| Formula | System | Method | Remark | Ge–O distance (attacked atom to leaving atom) [Å] | Ge–O_mol distance at the attacked Ge [Å] | Distance between the O of the molecule and the transferred H [Å] | Internuclear distance r from the migrating H to the leaving-group O [Å] |
|---|---|---|---|---|---|---|---|
| GeO2 (amorphous) | reaction Ge-O + CH3OH → Ge-OCH3 + H-O of one molecule with one Ge-O bond, product state for one 1.75 Å Ge–O bond chosen for a low-energy transition state, attacked Ge bonded to 4 O, leaving O bonded to 2 Ge with a bond angle of 113° | r²SCAN+rVV10 | a learned potential made the glass; the attacked bond doesn't fully break | 2.13 | 1.77 | 1.99 | 0.98 |